RbNaMg2As2 in P4mm / DFT (PBEsol) / electron effective mass: 0.12 m_0
PdAs2 (palladium diarsenide) in C2/c / EV93 / electron effective mass: 0.14 m_0
Be1 S4 Zn3 in I-42m / r2SCAN meta-GGA / electron effective mass: 0.24 m_0
CsKLi4AsP in Pmm2 / PBEsol+D3(BJ) / electron effective mass: 0.29 m_0
O8 Sc3 Y1 in Cm / TM / electron effective mass: 1.51 m_0
KLiO in P4/nmm / r2SCAN meta-GGA / electron effective mass: 0.53 m_0
Br3 I2 Nb1 Rb2 Se1 in Fmm2 / DFT (PBEsol) (remark: doubtful) / electron effective mass: 1.00 m_0
Al2PAs in R-3m / TASK / electron effective mass: 0.23 m_0
Ag1 Al2 Cu1 S2 Te2 in C2 / r2SCAN meta-GGA / electron effective mass: 0.23 m_0
Ba1 Bi1 Ga1 in P3m1 / DFT (PBEsol) (remark: doubtful: the gap is so narrow that the bands may be inverted) / electron effective mass: 0.32 m_0
ordered Mg0.25Hg0.125Zn0.625S in P3m1 / PBEsol+D3(BJ) / electron effective mass: 0.20 m_0
Au1 Cs5 S2 Se1 in P4/mmm / DFT (PBEsol) / electron effective mass: 0.43 m_0